DFT results

Formula	Symmetry	Functional	Result
PuCa2LiO6	P21/c, No. 14	HSE06	theoretical minimum direct band gap 3.33 eV
Pt3Co4	I4/mmm, No. 139	r2SCAN	Co-projected spin moment magnitude from a calculation with spin-orbit coupling 2.06 Bohr magnetons; Pt-projected spin moment magnitude from a calculation with spin-orbit coupling 0.28 Bohr magnetons; total spin magnetic moment with spin-orbit coupling 8.58 μB per formula unit